bare m-ZrO2(-111) surface, surface Zr atom (bonded to 6 O and H; 0.8 Å below the adsorbate-free surface's top heavy atom; one of 2 alike) beside reacted trisilylamine (split into SiH3 (on O) and H6NSi2 (on Zr)), adsorbed at a surface density of 0.75 × 10¹⁴ per cm² by HSE06 ΔSCF on r²SCAN+rVV10 geometries (remark: its lab check passed, but had no case like this; its calibration, in a metal, may not carry over; other products may be lower; less sure for a transition metal in a compound) -> Zr 3d5/2 core-level binding energy (CLBE, from the surface's pre-adsorption vacuum level, aligned to one measured peak) 186.62 eV